First-principles data

r²SCAN gives GdPt2Si [Pnma] an energy of formation of -1.2 eV per atom.
GGA-PBE predicts that PrAlSi [I4_1md] has an energy of formation of -0.7 eV per atom.